crystal	symmetry	functional	result
trigonal Na₂BaS₂	P3̄m1, #164	r²SCAN+rVV10	mass per unit volume 3.08 g cm⁻³; energy above the convex hull of competing phases 6 meV per atom; cohesive energy 3.86 eV per atom
orthorhombic titanium monoselenide	Pnma, #62	r²SCAN+rVV10	mass per unit volume 6.06 g cm⁻³; energy above the convex hull of competing phases 19 meV per atom; cohesive energy 5.11 eV per atom; electronic DOS g(EF) 0.26 per eV per atom
Ruddlesden-Popper Sr2TiO4	I4/mmm	r²SCAN+rVV10	shear modulus 84 GPa; E 212 GPa
Zn2Si2As3P	C2	G0W0@r²SCAN (with r²SCAN's spin-orbit coupling added)	computed smallest direct gap from G0W0 with spin-orbit coupling 1.90 eV; computed direct QP gap minus fundamental QP gap (G_0W_0, SOC included) 0.00 eV